Computed values

r²SCAN+rVV10 predicts that CuAlTeS in Cc has a ΔHf of -0.64 eV per atom.
r2SCAN meta-GGA gives Hf1 Mo1 N2 in #194 a ΔHf of -0.87 eV per atom.
r2SCAN meta-GGA predicts that Al2 Mg4 Th1 in #136 has a ΔHf of -0.11 eV per atom.
r²SCAN+rVV10 predicts that Y6BiSe4 in Cmcm has a ΔHf of -1.70 eV per atom.
DFT (PBEsol) predicts that Ba15 Cu1 Hf16 O48 in #107 has a ΔHf of -3.34 eV per atom.
r2SCAN meta-GGA gives Fe2VSe3 in P21/m a ΔHf of -0.60 eV per atom.
r2SCAN meta-GGA gives Fe3 Pd8 in #12 a ΔHf of -0.15 eV per atom.
r2SCAN meta-GGA predicts that Mo1 Si1 U1 in #62 has a ΔHf of -0.40 eV per atom.
DFT (PBEsol) predicts that Li1 Mg1 Pd1 Sb1 in #216 has a ΔHf of -0.60 eV per atom.
DFT (PBEsol) predicts that C3 Nb1 Ti2 in #62 has a ΔHf of -0.84 eV per atom.
DFT (PBEsol) gives Co2 In5 Zr4 in #10 a ΔHf of -0.41 eV per atom.
r2SCAN meta-GGA gives HoAl2Si2 in P-3m1 a ΔHf of -0.41 eV per atom.